compound & symmetry & method & result \\
\hline
monoclinic Pu₂Br₃Cl & No. 12 & r2SCAN+rVV10 & enthalpy of formation -1.93 eV atom⁻¹ \\
tetragonal LaMnAgSi₂ & No. 119 & DFT (r2SCAN) & plasma frequency 3.46 eV; r.m.s. Fermi speed 4.73 ×10⁵ m/s; ρλ 22.3 ×10⁻¹⁶ Ω m²; min. plasma freq. 3.40 eV; Drude plasma energy (maximum over directions) 3.56 eV; ρλ along the most favorable axis 18.1 ×10⁻¹⁶ Ω m² \\
cubic YCu₄Au & No. 216 & DFT (r2SCAN) & average Bader volume of Y 13.7 Å3; average Bader volume of Cu 13.2 Å3; average Bader volume of Au 21.9 Å3 \\
orthorhombic CsV₂O₄(IO₃)₃ & No. 46 & DFT (r2SCAN) & electric field gradient Vzz at Cs 5.28 ×10²¹ V/m²; asymmetry parameter η of the Cs EFG tensor 0.19; absolute value of the nuclear quadrupole coupling constant of cesium 0.438 MHz; position of the highest-frequency peak in the cesium NQR spectrum 0.094 MHz; electric field gradient Vzz at V 7.11 ×10²¹ V/m²; asymmetry parameter η of the V EFG tensor 0.92 \\
monoclinic BaLa₂RuO₇ & No. 14 & DFT (r2SCAN) & single-crystal elastic constant C44 47.4 GPa; single-crystal elastic constant C55 59.4 GPa; single-crystal elastic constant C66 56.9 GPa; single-crystal elastic constant C15 -10.0 GPa; single-crystal elastic constant C25 -8.3 GPa; single-crystal elastic constant C35 -15.6 GPa \\
orthorhombic La₂CuGe₃ & No. 25 & DFT (r2SCAN) & DOS(EF) 0.46 per eV per atom \\
triclinic La₂As₄O₉ & No. 2 & DFT (r2SCAN) & calculated E_gap 3.87 eV \\
monoclinic TlCu₃S₂ & No. 12 & DFT (r2SCAN) & modulus of elasticity in shear 17.4 GPa; elastic modulus 46.9 GPa; lateral contraction ratio ν 0.34; crystallographic density Dx 7.07 g cm⁻³; bulk modulus of elasticity 49.5 GPa; elastic anisotropy index Aᵁ 1.1 \\
orthorhombic ScFeCo₂Sb₂ & No. 31 & DFT (r2SCAN) & resistivity–mean free path product along the worst axis 166 ×10⁻¹⁶ Ω m²; transport spin polarization 100 % \\
monoclinic Na₂LiUBr₆ & No. 14 & r2SCAN+U & absolute value of the nuclear quadrupole coupling constant of lithium 0.052 MHz; position of the highest-frequency peak in the lithium NQR spectrum 0.027 MHz \\
monoclinic Y₃IrCu₃ & No. 12 & DFT (r2SCAN) & reflectance (λ = 450 nm) 49 %; reflectance (λ = 550 nm) 54 %; reflectance (λ = 633 nm) 57 %; reflectance (λ = 650 nm) 57 % \\
tetragonal AcMgHgH & No. 129 & DFT (r2SCAN) & interband part of Im ε(ω) at a photon energy of 3 eV 10; interband part of Im ε(ω) at a photon energy of 5 eV 3.1 \\